tetragonal LuScNb2O8 (lutetium scandium niobium oxide) (I-4m2); r2SCAN; E_f: -3.2 eV atom⁻¹
rhombohedral BBr2KMg2O3 (R32); PBEsol; E_f: -2.3 eV atom⁻¹
tetragonal Li2MgSiTe4 (I-42m); HSE06; E_f: -0.7 eV atom⁻¹
orthorhombic intermetallic La2Pd2Sn (Immm); optB88-vdW (remark: doubtful: it includes the strain energy of another functional's geometry); E_f: -0.9 eV atom⁻¹
cubic Fr2PdH6 (francium palladium hydride) (Fm-3m); PBEsol; E_f: -0.2 eV atom⁻¹
PtPd (P-6m2); PET-OMat-S (machine-learned potential); E_f: 0.0 eV atom⁻¹
rhombohedral Cl6GeK2Zn (R3); PBEsol; E_f: -1.4 eV atom⁻¹
hexagonal ZrAs (zirconium arsenide) (P63mc); LDA; E_f: -0.4 eV atom⁻¹